Simulation summary

GGA-PBEsol gives Bi substituting for Se (site 1 of 3) in a sheet of Hf2PtS3Se3 (1 in 9) an energy of substitution of 1.7 eV.
vdW-DF-cx predicts that hexagonal TaNbN₂ (space group P6̄m2) has an average DOS within approximately ±0.2 eV of the Fermi level of 0.077 states/eV per atom.
r²SCAN gives a substitutional indium impurity at the ruthenium site in tetragonal RuCoNi₂Al₄ (space group P4/mmm) (1-in-4 replacement) (remark: doubtful: it includes the strain energy of another functional's geometry) an energy of substitution of 3.8 eV.
r²SCAN predicts that tetragonal NiAl₂(100) surface (space group I4/mmm) (8.0 Å thick film) has an average nearest-neighbor distance ⟨d_NN⟩ of 2.392 Å, a slab thickness d between the centres of the outermost atoms of 6.538 Å and a shortest interatomic contact of 2.308 Å.
GGA-PBEsol predicts that Zn2Ga2N2SO (space group Pm) has a polycrystalline transverse sound velocity of 3.283 km s⁻¹ and a Debye characteristic temperature from elastic data of 461.2 K.
r²SCAN gives a neutral cobalt vacancy defect in rhombohedral Co₂PtNiAl₄ (space group R3̄m) (32-atom supercell, referenced to the pure elements) (remark: doubtful) a defect formation energy of 0.5 eV.
GGA-PBEsol predicts that a substitutional magnesium impurity at the silver site in hexagonal AgNiO₂ (space group P6₃/mmc) (1-in-8 replacement) has an average DOS within approximately ±0.4 eV of the Fermi level of 0.516 states/eV per atom, a spin polarization around the Fermi energy of 55.83 %, a net spin magnetization integrated over the cell of 7.449 Bohr magnetons and a maximum spin magnetic moment on a single atom of 0.712 Bohr magnetons.
HSE06 predicts that cubic ZrAg₂In(110) surface (space group Fm3̄m) (4.7 Å thick film) has a WF of 3.9 eV.
PET-OMAD-S (machine-learned potential) gives Mg2AlGa3S4Se4 (space group P1) a ΔH_f of -0.9 eV atom⁻¹.
GGA-PBEsol predicts that a (010)-oriented film of Nb₃Ru (≈9-Å-thick layer, film plane {110} in the underlying cubic frame, outermost Nb exchanged for V) has an average nearest-neighbor distance ⟨d_NN⟩ of 2.537 Å, a thickness between the outermost atoms of 6.341 Å and a first-neighbor distance from a substitutional site to the film's host atoms of 2.460 Å.
GGA-PBEsol predicts that a substitutional titanium impurity at the iron site (15-fold site) in xifengite (Fe₅Si₃) (1-in-20 replacement) has an average DOS within approximately ±0.4 eV of the Fermi level of 0.870 states/eV per atom, a spin polarization around the Fermi energy of -27.59 %, a net spin magnetization integrated over the cell of 25.01 Bohr magnetons and a maximum spin magnetic moment on a single atom of 1.897 Bohr magnetons.
rev-vdW-DF2 predicts that neutral hafnium on the titanium site (14-fold site) in triclinic HfTi₄N (space group P1̄) (36-atom supercell, referenced to the pure elements) (remark: doubtful: it includes the strain energy of another functional's geometry) has a defect formation energy of 0.1 eV.
GGA-PBEsol predicts that a substitutional sulfur impurity at the phosphorus site in cubic BaIrP (space group P2₁3) (1-in-8 replacement) has an energy of substitution of -0.1 eV.
HSE06 gives neutral arsenic on the aluminum site (next to 3 As and 1 Sb) in orthorhombic Al₆As₅Sb (space group C222) (24-atom supercell, referenced to the pure elements) (remark: doubtful: it includes the strain energy of another functional's geometry) a defect formation energy of 2.4 eV.
r²SCAN gives tetragonal VIr₈ (space group I4/mmm) a calculated E_g of 0.0 eV.
HISS predicts that the (10-10) surface of Zr2NiZn3 (space group P63/mmc) (13.2 Å film) has a WF of 3.7 eV.
r²SCAN predicts that a neutral Se vacancy (next to 4 Pb and 2 Sn) in PbSnSe2 (space group P-1) (32-atom cell, from the pure elements) (remark: doubtful) has a defect formation energy of 2.3 eV.
SG4 predicts that a two-dimensional crystal of orthorhombic TaMoS₂Se₂ (space group Pmc2₁) (2 monolayers) (remark: doubtful) has a WF of 5.6 eV.
HSE06 gives a substitutional platinum impurity at the cobalt site in tetragonal MgLaCoAl₂ (space group P4/mmm) (1-in-8 replacement) an energy of substitution of -1.8 eV.
GGA-PBEsol predicts that a substitutional nickel impurity at the copper site in tetragonal ZrCuGeAs (space group P4/nmm) (1-in-8 replacement) has an energy of substitution of -0.5 eV.
PBEsol+DMFT gives neutral silicon on the cobalt site in rhombohedral Fe₃CoSi₄ (space group R3) (32-atom supercell) a largest local d moment surviving at long times in the paramagnet of 0.425 Bohr magnetons and a highest instantaneous on-site magnetic moment of the d electrons of 1.623 Bohr magnetons.
PET-OMAD-S (machine-learned potential) gives orthorhombic TiCuB (space group Cmcm) an average volume per atom of 11 A^3/atom.
GGA-PBEsol gives orthorhombic Pt₅NiCu₆ (space group Immm) an average volume per atom of 13 A^3/atom.
HSE06 gives tetragonal La₃W₂N₆(101) surface (space group I4/mmm) (11.7 Å thick film) a calculated E_g of 0.0 eV.
r²SCAN gives a substitutional scandium impurity at the titanium site (site 4 of 5) in rhombohedral Nb₃Ti₅C₈ (space group R3m) (Sc doping level: 20%) an average DOS within approximately ±0.4 eV of the Fermi level of 0.242 states/eV per atom.
LDA (VWN) predicts that tetragonal ScTiSi (space group P4/nmm) has an average DOS within approximately ±0.4 eV of the Fermi level of 0.957 states/eV per atom.
SG4 predicts that the (10-11) surface of Co5Te6 (space group R-3) (10.8 Å film) has a WF of 4.5 eV.
GGA-PBEsol gives Ir substituting for Co in Mn3Co (space group Pm-3m) (1 in 8) (remark: doubtful) an energy of substitution of -0.1 eV.
r²SCAN gives neutral polonium on the zinc site in zinc-blende ZnPo (Po-rich case, periodic cell with 32 atoms) a defect formation energy of 2.5 eV.
evGW@r²SCAN predicts that monoclinic YScTa₂O₈ (space group P2) has a median ħω of optical transitions of 11.16 eV.
r²SCAN+D3(BJ)-ATM predicts that tetragonal BaAu₂SnSb(100) surface (space group I4̄m2) (4.7 Å thick film) has an average DOS within approximately ±0.2 eV of the Fermi level of 0.548 states/eV per atom.
r²SCAN+SOC gives rhombohedral IrPd₃As₈(0001) surface (space group R3̄) (6.9 Å thick film) (remark: doubtful: the cells may differ in a second way, such as a distortion that only some of them made, so their differences needn't come from the stated change) a WF of 4.9 eV.